According to r2SCAN, HfZr2NiCu2Al3 (Amm2, #38) has a magnitude of the Zr quadrupole coupling constant of 30.2 MHz, a maximum zirconium nuclear quadrupole resonance (NQR) frequency of 8.52 MHz, a main component V_zz of the EFG tensor at Ni of -3.20 ×10²¹ V/m², a Ni quadrupolar asymmetry parameter η_Q of 0.07, a magnitude of the Ni quadrupole coupling constant of 12.5 MHz and a maximum nickel nuclear quadrupole resonance (NQR) frequency of 6.27 MHz.
According to r2SCAN shifted to the HSE06 gap, Er2Te4SO14 (P-1, #2) has a refractive index at 589 nm for light polarized at 18° to b of 1.94, a principal index of refraction at λ = 589 nm with vibration direction 41° from c of 2.02 and a refractive index n at 19° from [100] (λ = 589 nm) of 2.06.
At the r2SCAN level, TiIrCu (Cmcm, #63) shows an absorption cross section per unit volume of a small sphere in water from 400 to 700 nm of 11 μm²/μm³ and an absorption cross section per unit volume of a small sphere in water from 700 to 1350 nm of 5.1 μm²/μm³.
According to r2SCAN, Cs4KF5 (I4/m) has a heat of formation of -2.85 eV/atom.
According to r2SCAN, In5GaSn (Imma) has a resistivity–mean free path product along the worst axis of 14.6 ×10⁻¹⁶ Ω m².
According to r2SCAN+rVV10, K4P3 (Cmcm, #63) has an occupation n_3p per K atom of 6.0, a potassium 3p band centre (filled states only, Fermi level at zero) of -15.15 eV, an occupation n_3p per P atom of 4.1 and a phosphorus 3p band centre (filled states only, Fermi level at zero) of -2.50 eV.
According to r2SCAN+rVV10, SnGe2Te3 (Immm, #71) has a CIE L* of 90, a redness (a*) of 1, a color parameter b* of -3 and a CIE 1976 a,b chroma of 3.
At the r2SCAN+rVV10 level, NbO2Br (Pnma) shows an electron effective mass along the c axis of 0.42 m_0, an electron m* (∥ b) of 0.66 m_0 and an electron effective mass along the a axis of 8.9 m_0.
According to r2SCAN, Ti2CuAl (P4/mmm, #123) has an intensity reflection coefficient at 450 nm of 48 %, an intensity reflection coefficient at 550 nm of 48 %, an intensity reflection coefficient at 633 nm of 48 % and an intensity reflection coefficient at 650 nm of 49 %.
At the r2SCAN level, Hf3MnRh2 (P4/mmm, #123) shows a resistivity–mean free path product along the worst axis of 23.9 ×10⁻¹⁶ Ω m².
At the r2SCAN+rVV10 shifted to the HSE06 gap level, Rb5KCl6 (C2/m) shows a direct absorption edge (α = 1 μm⁻¹) of 6.39 eV, a calculated energy difference ΔE (absorption onset minus band gap) of 0.01 eV, a direct absorption edge (α = 10 μm⁻¹) of 7.16 eV, a direct optical absorption coefficient α at λ = 589 nm of 0.00 per μm and a theoretical maximum power conversion efficiency of a 0.5 μm thick solar cell from direct absorption of 0.0 %.
At the r2SCAN level, IrZnGe2 (Cmcm, #63) shows an occupation n_5d per Ir atom of 8.2, an iridium 5d band centre (filled states only, Fermi level at zero) of -3.51 eV, an occupation n_3d per Zn atom of 10, a zinc 3d band centre (filled states only, Fermi level at zero) of -7.51 eV, an occupation n_4s per Ge atom of 1.5 and a germanium 4s band centre (filled states only, Fermi level at zero) of -9.14 eV.
According to r2SCAN, ZnV2O6 (zinc metavanadate) (P-31m, #162) has a V–O nearest-neighbor distance of 1.86 Å and a Zn–O nearest-neighbor distance of 2.10 Å.
According to r2SCAN+rVV10, Fr3MoS4 (Pmmn, #59) has an electronic density of states N(E_F) with SO coupling of 0.41 per eV per atom.
According to r2SCAN, Ta13Sn3 (Amm2, #38) has a mean atomic volume of 18.7 Å³/atom.
At the HSE06 level, Fr4Ca3Br10 (I4/mmm, #139) shows a calculated electronic band gap of 5.39 eV.
According to r2SCAN, Li2ZnSn (Fm-3m) has a PDOS(E_F) of zinc 3d orbitals per eV per atom of Zn of 0.009, a PDOS(E_F) of tin 5s orbitals per eV per atom of Sn of 0.034 and a PDOS(E_F) of tin 5p orbitals per eV per atom of Sn of 0.72.
At the r2SCAN+rVV10 level, SeS2 (selenium disulfide) (P1, #1) shows a K_0 of 10 GPa.
According to r2SCAN, C-type holmium oxide (remark: 4f levels left out) has a calculated electronic band gap of 4.54 eV. Experimentally, it has a band gap of 5.3 eV.
According to r2SCAN+rVV10, GeSb4Te6S (P-3m1) has a density of states effective mass for electrons of 0.58 m_0, an effective density of states in the conduction band at room temperature of 1.1e+19 cm^-3, a splitting between the lowest and second-lowest conduction bands of 0.11 eV, a hole eff. mass of 0.13 m_0, a hole DOS effective mass of 0.13 m_0 and a VB effective density of states at room temperature of 1.2e+18 cm^-3.
At the r2SCAN+rVV10 level, Y3SbTe2 (P-3m1, #164) shows a Re ε_r at 633 nm wavelength of 4.2 and an absorptive part ε_2 of the complex permittivity for 633 nm light of 3.6.
At the r2SCAN + spin-orbit coupling level, Ni12CuAl3 (P4/mmm, #123) shows a Cu orbital magnetic moment (spin quantization axis along c) of 0.008 μB and a Cu orbital moment for magnetization along the a axis of 0.005 μB.
According to r2SCAN, Hf2Ru3Ga2 (C2/m, #12) has a mean atomic volume of 16.1 Å³/atom.
According to r2SCAN, Pd2CuAl (I4/mmm, #139) has an unscreened plasma energy of the conduction electrons of 7.11 eV, an unscreened plasma energy (minimum over polarisation directions) of 6.07 eV, an energy of the lowest plasmon mode of 16.94 eV, a LSPR quality factor −ε′/ε″ (λ = 633 nm) of 0.47, a total solar absorptance of an opaque surface of 33 % and a visible transmittance T_vis at a film thickness of 10 nm of 32 %.